Compound	Space group	Theory	Result
RuTaBa2O6	P4/mmm	PBEsol+DMFT	highest long-lived on-site d-electron moment in the paramagnetic (PM) phase 0.511 Bohr magnetons; largest instantaneous d-shell magnetic moment 1.355 Bohr magnetons
W2NCl8	P-1	r2SCAN+rVV10	density of states N(E) averaged over approximately E_F ± 0.4 eV 0.494 states/eV per atom